GaAlNP(11-20) surface (space group R3m), 7.1 Å film by DFT-LDA → electron affinity 4.5 eV
Bi2Te2Se, 2D sheet, under -1% of biaxial strain in its plane by DFT-LDA → electron affinity 4.6 eV
CsBiF6, (11-20)-oriented film, about 8 Å thick, with Cl for the outermost F by HSE06@PBE → electron affinity 5.7 eV
La2O2Bi2Se3S, 2D sheet by DFT (r2SCAN) (remark: doubtful) → electron affinity 4.3 eV
HfZr2S6(10-10) surface (space group P-3m1), 8.1 Å film by DFT (r2SCAN) → electron affinity 5.2 eV
Al5InGa2Se8, 2D sheet by AM05 (remark: doubtful) → electron affinity 3.7 eV
Al2AsSb(11-20) surface (space group R3m), 8.4 Å film by optB88-vdW → electron affinity 4.3 eV
HfSn2S6, 2D sheet by AM05 → electron affinity 5.8 eV
SnO (space group Pmn21), 2D sheet, 2 layers by HSE06@PBE → electron affinity 2.9 eV; vs measured: SnO (P4/nmm): electron affinity = 3.8 eV (printed film about 4 nm thick, UPS)
chalcopyrite CuInSe2(110) surface, 4.1 Å film by MS2 → electron affinity 3.9 eV; vs measured: CuInSe2 (I-42d): electron affinity = 4.58 eV
Ga2NAs(11-20) surface (space group P3m1), 3.6 Å film by PBE+D3(BJ) → electron affinity 3.2 eV
AgO4I(100) surface (space group I-42m), 10.4 Å film by hybrid DFT (HSE06) → electron affinity 6.0 eV
wurtzite AlN (space group P63mc), (11-20) surface, 9.4 Å film by SCAN → electron affinity 2.6 eV; vs measured: AlN (wurtzite, P63mc): electron affinity = 1.9 eV (298 K)
SrZrBi2 (space group R-3m), (11-20) surface, 4.3 Å film by optB88-vdW → electron affinity 3.6 eV
GaAl2Bi3(010) surface (space group Imm2), 13.5 Å film by revPBE → electron affinity 3.7 eV
LaYV2O8(100) surface (space group I-4m2), 7.3 Å film by DFT (PBEsol) → electron affinity 4.1 eV
MgCdI4, 2D sheet by DFT-LDA → electron affinity 4.0 eV
Janus SnSSe, 2D sheet, 4 layers by DFT (r2SCAN) (remark: doubtful) → electron affinity 5.9 eV
GaAlO3(010) surface (space group Cc), 8.4 Å film by DFT (PBEsol) → electron affinity 4.1 eV
CaCd2P2(11-20) surface (space group P-3m1), 8.5 Å film by DFT (PBEsol) → electron affinity 3.6 eV
In2GaAlAs4 (space group Cm), (010) surface, 4.2 Å film by DFT (PBE) → electron affinity 3.6 eV
MgZnO2(110) surface (space group P4/mmm), 6.4 Å film by DFT-LDA → electron affinity 3.5 eV
ThGeO4(001) surface (space group I41/a), 11.5 Å film by DFT (r2SCAN) → electron affinity 2.5 eV
β-Ge3N4(0001) surface, 7.8 Å film by DFT (r2SCAN) → electron affinity 5.2 eV
CoAlO3(11-20) surface (space group R-3), 4.8 Å film by DFT (PBEsol) → electron affinity 5.8 eV
BaH2 (space group Pnma), (010) surface, 8.2 Å film by DFT (PBEsol) → electron affinity 1.2 eV
InTe, 2D sheet by DFT (PBE) → electron affinity 4.0 eV
BeCdHgSe3(11-20) surface (space group P3m1), 4.1 Å film by DFT-LDA → electron affinity 4.0 eV
α-cristobalite SiO2(001) surface, 10.6 Å film by DFT-LDA → electron affinity 4.8 eV; vs measured: SiO2 (amorphous): electron affinity = 0.9 eV (300 K, approximate)
W3Se5S, 2D sheet by DFT-LDA (remark: doubtful) → electron affinity 3.7 eV
Sc3Al2N5(110) surface (space group C2/m), 11.6 Å film by DFT (PBE) → electron affinity 4.0 eV
reidite (ZrSiO4) (space group I41/a), (001) surface, 5.3 Å film by DFT (PBE) → electron affinity 3.3 eV